monoclinic La₃YTe₄O₄ in C2
functional: r²SCAN+rVV10
remark: doubtful: it includes the strain energy of another functional's geometry
ΔH_mix relative to LaTeO (Cmce) and YTeO (Cmce): 5.437 meV/atom